Computed values

r²SCAN+rVV10 predicts that TiSnO3 [P21/m] has an ω_max of 851 1/cm, a highest long-wavelength LO phonon frequency ωLO of 851 1/cm, a ⟨ωph⟩ of 337 1/cm, a Debye temperature θD from the average phonon frequency of 646 K, a largest gap in the vibrational density of states (VDOS) of 0 1/cm and a zero-point energy of 62.6 meV atom⁻¹.
DFT-r2SCAN gives rhombohedral ordered Mg₂Sn₀.₅Ge₀.₅ [R3̄m] (600 K) a phonon thermal conductivity in the a direction inside one 100 nm grain of 2.4 W/(m K), a κL along b in a single 100 nm grain of 2.4 W/(m K) and a κL ∥ c (within one 100 nm grain) of 2.0 W/(m K).
DFT-r2SCAN predicts that trigonal thallium aluminum molybdate (TlAlMo₂O₈) [P3̄m1] has a formation energy per atom of -2.25 eV/atom.
r²SCAN+rVV10 predicts that cubic ordered InSb₀.₂₅As₀.₇₅ [P4̄3m] (300 K) has a 50% thermal conductivity accumulation frequency of 32 1/cm and a 90% thermal conductivity accumulation frequency of 77 1/cm.
DFT-r2SCAN predicts that rhombohedral Y₂AgF₇ [R3̄m] has a frequency of the highest polar LO mode of 575 1/cm.
r²SCAN+U predicts that rhombohedral NiPdF₆ [R3̄] (600 K) has a cubic anharmonic force as a percentage of the harmonic force at classical thermal displacements of 24, a percent of heat-carrying phonon scattering due to four-phonon processes of 13 and a coherences' conductivity κC as a percentage of total lattice thermal conductivity of 7.
DFT-r2SCAN gives NaNd(SO4)2 [P-1] a root-mean-square displacement of Na along one axis at 0 K of 0.075 Å, a root-mean-square displacement of Nd along one axis at 0 K of 0.033 Å, a root-mean-square displacement of S along one axis at 0 K of 0.042 Å and a root-mean-square displacement of O along one axis at 0 K of 0.063 Å.
DFT-HSE06 gives orthorhombic K₂Mn₃(SO₄)₃(OH)₂·2H₂O [Cmc2₁] a high-frequency dielectric constant of 2.47, a n of 1.57, an optical anisotropy Δn of 0.013, a below-bandgap Fresnel reflectance of 0.049 and an electronic polarizability αe of 27.2 Å³ per formula unit.
DFT-r2SCAN predicts that rhombohedral ScGaO₃ [R3̄] (300 K) has a cubic anharmonic force as a percentage of the harmonic force at classical thermal displacements of 14, a percent of heat-carrying phonon scattering due to four-phonon processes of 4 and a coherences' conductivity κC as a percentage of total lattice thermal conductivity of 5.
r²SCAN+rVV10 and r²SCAN predicts that CdZnSe2 [P3m1] (remark: signs depend on the cell's orientation) has an e15 coefficient of -0.12 C m⁻², an e22 coefficient of 0.19 C m⁻², an e31 coefficient of -0.13 C m⁻² and an e33 coefficient of 0.15 C m⁻².
DFT-r2SCAN predicts that EuCdB5O10 [P21/c] has a mean onsite force constant of the europium atoms of 182 N/m, a mean onsite force constant of the cadmium atoms of 167 N/m, a mean onsite force constant of the boron atoms of 554 N/m and a mean onsite force constant of the oxygen atoms of 391 N/m.
r²SCAN and r²SCAN+rVV10 predicts that cristobalite-like germanium(IV) selenide [I4̄2d] has a high-frequency dielectric constant of 6.93, an ε_ionic of 2.86, a n of 2.63, an optical anisotropy Δn of 0.080, a below-bandgap Fresnel reflectance of 0.202 and an electronic polarizability αe of 12.8 Å³ per formula unit. In experiments on GeSe2 (phase not stated), the refractive index is 3.32 (at 589 nm, greatest principal value).
DFT-r2SCAN predicts that phosgenite-type lead carbonate bromide (remark: without LO-TO splitting) has a highest optical phonon frequency at Γ of 1501 1/cm.
DFT-r2SCAN gives ScB4 [P4/mbm] a root-mean-square Fermi velocity of 0.58 ×10⁶ m/s, a ħω_ln of 27 meV, an Allen–Dynes root-mean-square phonon frequency ω2 of 44 meV, an Eliashberg function moment 2∫ω α²F(ω) dω of 690 meV², a λ-weighted median phonon energy of 20 meV and a phonon cutoff energy of 170 meV.
r²SCAN with spin–orbit coupling predicts that electrons in orthorhombic germanous oxide (GeO) [Pmn2₁] has a maximum power factor divided by relaxation time at 300 K of 14 ×10¹⁰ W/(m K² s), a maximum power factor divided by relaxation time at 600 K of 34 ×10¹⁰ W/(m K² s) and a maximum power factor divided by relaxation time at 900 K of 62 ×10¹⁰ W/(m K² s).
HSE06 with spin–orbit coupling predicts that holes in CaBi2SnO6 [R3] (remark: The holes are so heavy that they may hop rather than move in bands, which the calculation assumes) has a Seebeck coefficient at 900 K and a carrier concentration of 1e+18 cm⁻³ of 864 uV/K, a Seebeck coefficient at 900 K and a carrier concentration of 1e+19 cm⁻³ of 666 uV/K, a Seebeck coefficient at 900 K and a carrier concentration of 1e+20 cm⁻³ of 467 uV/K and a Seebeck coefficient at 900 K and a carrier concentration of 1e+21 cm⁻³ of 269 uV/K.